Calculated properties

Crystal; Space group; Case; Theory; Remark; Result
α-quartz silica; P3₂21; nearest-neighbor Ge_{Si}–Liᵢ pair, charge 0, spin 1/2, about C1 symmetry, nucleus: Li with 4 O at 1.83 to 2.00 Å and 1 Si at 2.58 Å, part of the defect, 2.75 Å from the atom with the most spin; r2SCAN on HSE06 geometries; this charge is never the stable one; "isotropic HFCC of ⁷Li 0.22 MHz; anisotropic ⁷Li hyperfine constant b (A∥ = a + 2b) 1.06 MHz; ⁷Li quadrupole coupling constant (QCC) -0.15 MHz; local spin population from Voronoi analysis 0.002 electrons"
beta-Ga2O3; C2/m; Ca on Ga's site next to interstitial Li, charge +1, spin 1/2, on the Ga site with 6 O at a mean 2.00 Å, about C1 symmetry, nucleus: Li with 4 O at 1.74 to 2.26 Å and 3 Ga at 2.34 to 2.54 Å, part of the defect, 5.21 Å from the atom with the most spin; hybrid DFT (HSE06); -; "isotropic HFCC of ⁷Li 0.00 MHz; anisotropic ⁷Li hyperfine constant b (A∥ = a + 2b) 0.19 MHz; ⁷Li quadrupole coupling constant (QCC) -0.45 MHz; asymmetry parameter η 0.28; local spin population from Voronoi analysis 0.000 electrons"
gallium nitride; -; nearest-neighbor Fe_{Ga}–Li_{Ga} pair, charge 0, spin 5/2, about C1 symmetry, nucleus: Li with 4 N at 1.93 to 2.30 Å, part of the defect, 3.17 Å from the atom with the most spin; hybrid DFT (HSE06); "the ground state is unsure; may be spin-contaminated"; "isotropic HFCC of ⁷Li -0.48 MHz; anisotropic ⁷Li hyperfine constant b (A∥ = a + 2b) -0.74 MHz; local spin population from Voronoi analysis 0.014 electrons; p-orbital spin population in the atom's PAW sphere 0.001 electrons"
magnesium oxide; -; nearest-neighbor Li_{Mg}–Na_{Mg} pair, charge -1, spin 1/2, about Cs symmetry, nucleus: Li with 5 O at 1.98 to 2.20 Å, part of the defect, 2.42 Å from the atom with the most spin; r2SCAN on HSE06 geometries; HSE06, which gave the structure, may spread the hole too far; "isotropic HFCC of ⁷Li -3.24 MHz; anisotropic ⁷Li hyperfine constant b (A∥ = a + 2b) 1.15 MHz; ⁷Li quadrupole coupling constant (QCC) -0.02 MHz; local spin population from Voronoi analysis -0.001 electrons"
monoclinic HfO2; P21/c; Y on Hf's site next to interstitial Li, charge -1, spin 1/2, about C1 symmetry, nucleus: Li with 5 O at 1.84 to 2.12 Å and 2 Hf at 2.44 to 2.59 Å, part of the defect, 2.44 Å from the atom with the most spin; PBEsol on HSE06 geometries; this charge is never the stable one; "isotropic HFCC of ⁷Li -0.19 MHz; anisotropic ⁷Li hyperfine constant b (A∥ = a + 2b) 0.58 MHz; ⁷Li quadrupole coupling constant (QCC) -0.28 MHz; local spin population from Voronoi analysis 0.009 electrons"
wurtzite ZnO; P63mc; Li on Zn's site next to a vacancy of Zn, charge -1, spin 1, about C1 symmetry, nucleus: Li with 4 O at 1.92 to 1.99 Å, part of the defect, 1.99 Å from the atom with the most spin; hybrid DFT (HSE06); -; "isotropic HFCC of ⁷Li -1.47 MHz; anisotropic ⁷Li hyperfine constant b (A∥ = a + 2b) 1.45 MHz; ⁷Li quadrupole coupling constant (QCC) -0.14 MHz; local spin population from Voronoi analysis -0.002 electrons; p-orbital spin population in the atom's PAW sphere -0.001 electrons"
IGZO; P2/m; nearest-neighbor Li_{Zn}–Fᵢ pair, Ga and Zn ordered in rows, charge -1, spin 1/2, about C1 symmetry, nucleus: Li with 1 F at 1.80 Å and 3 O at 1.96 to 2.00 Å, part of the defect, 2.68 Å from the atom with the most spin; DD-PBE0 on HSE06 geometries; -; "isotropic HFCC of ⁷Li -0.80 MHz; anisotropic ⁷Li hyperfine constant b (A∥ = a + 2b) 1.23 MHz; ⁷Li quadrupole coupling constant (QCC) -0.20 MHz; local spin population from Voronoi analysis -0.001 electrons"